Computed values

C3H3O3N7 [P-1, #2], Ga_{C} defect by r2SCAN+rVV10, against HSE06's band edges => donor ionisation energy (EC − ED) 2.66 eV, acceptor energy level EA measured from the top of the valence band 2.88 eV, min(ET − EV, EC − ET) for the deepest defect level 1.59 eV
chalcopyrite MgGeAs2, Ir_{Ge} defect by r2SCAN, against HSE06's band edges => donor ionisation energy (EC − ED) 0.81 eV, acceptor energy level EA measured from the top of the valence band 1.09 eV, min(ET − EV, EC − ET) for the deepest defect level 0.69 eV
ilmenite-type MgSnO3 [R-3, #148], Mn_{Sn} defect by r2SCAN, against HSE06's band edges => donor ionisation energy (EC − ED) 3.59 eV, acceptor energy level EA measured from the top of the valence band 3.77 eV, min(ET − EV, EC − ET) for the deepest defect level 0.92 eV
BeZnSi2As4 [I-4, #82], Co_{Si} defect by r2SCAN, against HSE06's band edges => donor ionisation energy (EC − ED) 1.57 eV, acceptor energy level EA measured from the top of the valence band 0.71 eV, min(ET − EV, EC − ET) for the deepest defect level 0.71 eV, photon energy ħω_max at the maximum of the defect emission band 0.87 eV, classical capture barrier 1.09 eV
YSc2N3 [P-3m1, #164], Mg_{i} defect by a hydrogen-like model (on r2SCAN's band mass) (remark: a hydrogen-like estimate) => donor ionisation energy (EC − ED) 0.00 eV, min(ET − EV, EC − ET) for the deepest defect level 0.00 eV
In4GeS4 [Pa-3, #205], P_{S} defect by r2SCAN, against HSE06's band edges => donor ionisation energy (EC − ED) 0.89 eV, min(ET − EV, EC − ET) for the deepest defect level 0.89 eV, dopant acceptor ionization energy EA − EV 1.34 eV
BeGeSb2 [I-42d], interstitial Li by a hydrogen-like model (on r2SCAN+rVV10's band mass) (remark: a hydrogen-like estimate) => donor ionisation energy (EC − ED) 0.02 eV, min(ET − EV, EC − ET) for the deepest defect level 0.02 eV
Be2SnSiP4 [I-4], interstitial H by r2SCAN, against HSE06's band edges => donor ionisation energy (EC − ED) 0.44 eV, min(ET − EV, EC − ET) for the deepest defect level 0.44 eV, acceptor energy level EA measured from the top of the valence band 1.20 eV, formation energy of interstitial H⁺ with the Fermi level at the valence band maximum 0.92 eV
X2-Y2SiO5, Be_{i} defect by r2SCAN, against HSE06's band edges => donor ionisation energy (EC − ED) 1.04 eV, acceptor energy level EA measured from the top of the valence band 5.47 eV, min(ET − EV, EC − ET) for the deepest defect level 1.09 eV
Cu2ZnGeTeS3 [Cm, #8], Ir_{Cu} defect by r2SCAN, against HSE06's band edges => donor ionisation energy (EC − ED) 0.54 eV, acceptor energy level EA measured from the top of the valence band 0.85 eV, min(ET − EV, EC − ET) for the deepest defect level 0.54 eV, photon energy ħω_max at the maximum of the defect emission band 0.43 eV, classical capture barrier 0.28 eV
coesite (SiO2), Se_{i} defect by r2SCAN, against HSE06's band edges => donor ionisation energy (EC − ED) 5.01 eV, acceptor energy level EA measured from the top of the valence band 5.02 eV, min(ET − EV, EC − ET) for the deepest defect level 2.69 eV
Sr2Bi2Se5 [P-3m1, #164], Cl_{i} defect by r2SCAN+rVV10, against HSE06's band edges => donor ionisation energy (EC − ED) 0.52 eV, acceptor energy level EA measured from the top of the valence band 0.72 eV, min(ET − EV, EC − ET) for the deepest defect level 0.52 eV
ZnIn2GeN4 [I-42m, #121], Ni_{In} defect by r2SCAN, against HSE06's band edges => donor ionisation energy (EC − ED) 1.15 eV, min(ET − EV, EC − ET) for the deepest defect level 0.38 eV
CaTa4O11 [P6322], interstitial Na by r2SCAN, against HSE06's band edges => donor ionisation energy (EC − ED) 0.40 eV, min(ET − EV, EC − ET) for the deepest defect level 0.40 eV
La3Ga5O12 [Ia-3d, #230], Be_{Ga} defect by r2SCAN, against HSE06's band edges => donor ionisation energy (EC − ED) 3.75 eV, min(ET − EV, EC − ET) for the deepest defect level 1.27 eV, Be acceptor level above the valence band maximum 1.27 eV
Ag3SbS4 [Pmn2_1, #31], Bi_{S} defect by r2SCAN, against HSE06's band edges => donor ionisation energy (EC − ED) 0.64 eV, min(ET − EV, EC − ET) for the deepest defect level 0.55 eV